Compound & Case & Method & Remark & Oxygen-17 quadrupolar coupling C_Q [MHz] \\
\hline
am-InGaZnO$_4$ & O atom (bonded to 2 In and 1 Ga; 2.87 Å from the defect) at an O vacancy holding one H (charge -1; as H on metal; the missing O was bonded to 1 In and 3 Ga; nearest metals Ga at 2.0 Å, Ga at 2.2 Å, Ga at 2.5 Å, In at 2.5 Å and In at 2.9 Å) & LAK on r²SCAN geometries & such values missed their lab check; a learned potential made the glass; metals trap two of the electrons, and in HSE06 such forms are almost never as stable as charge +1 & 5.17 \\